Simulation summary

Calculations on CsCrS2 [R-3m, rhombohedral] with HSE yield a magnetic moment of 0.75 μB/atom.